Calculated properties

Within DFT (PBEsol), a slab cut parallel to the (110) plane of ZnS (zinc sulfide) (about 10 Å thick, with O for the outermost S) is found to have an E<sub>vac</sub> − E<sub>CBM</sub> of 4.30 eV.